Calculated properties

crystal  system  theory  remark  result
amorphous Si3N4 with surface densities of 4.3 NH2 and 4.3 NH per nm²  reaction N-H* + Hf(NMe2)4 → N-Hf(NMe2)3* + HNMe2 (Hf(NMe2)4 = tetrakis(dimethylamido)hafnium) at a full inhibitor layer of butyltrihydroxysilane (bound by Si(nBu)(OH)3 + NH2* → SiC4H11O3* + NH3; 3.4 per nm²), 1.16 nm² surface unit cell  HSE06-D3(BJ)//r2SCAN+rVV10  not checked against measurements; from a constrained structure, not a true saddle; its edge-sharing tetrahedra may be unusually reactive; one patch of a glass that a learned potential made; the slab has a lower form  ETS − E(separated reactants) 6.38 eV; surface reaction barrier starting from the adsorbed state 7.16 eV; ETS(inhibited) − ETS(uninhibited), each at its best site 7.31 eV
amorphous SiO2 surface with an OH density of 4.1 nm⁻²  reaction [CH3O3S]* + Hf(NMe2)4 → NMe2* + [CH3O3S]Hf(NMe2)3 (Hf(NMe2)4 = tetrakis(dimethylamido)hafnium) at a full inhibitor layer of methanesulfonic acid (bound by MeSO3H + OH* → CH3SO3* + H2O; 3.4 per nm²), less one molecule per cell,, 1.45 nm² surface unit cell  rev-vdW-DF2//r2SCAN+rVV10  not checked against measurements; a higher saddle may lie on the way; an unconfirmed saddle; one patch of a glass that a learned potential made; the slab has a lower form  ETS − E(separated reactants) -0.29 eV; surface reaction barrier starting from the adsorbed state 0.37 eV